Calculated properties

With RPBE//r2SCAN+rVV10, we obtain for the removal of one surface atom as SiCl2(g) on initially bare Si(100), with buckled dimers (p(2×2)), after adsorbing 5.1 HCl per nm² (1.18 nm² cell) (remark: not checked against measurements; a rebuilt layer, which a real surface needn't reach; an upper bound) a removal energy at the easiest site found, with any ligands taken from the surface of 1.20 eV.
Calculations on the removal of one surface atom as MgF2(g) on fluorinated MgO(111) with 13.1 bridging F per nm² and 4.4 adsorbed HF per nm² (0.92 nm² cell) with HSE06//r2SCAN+rVV10 (remark: not checked against measurements; a rebuilt layer, which a real surface needn't reach; an upper bound) yield a removal energy at the easiest site found, with any ligands taken from the surface of 4.63 eV.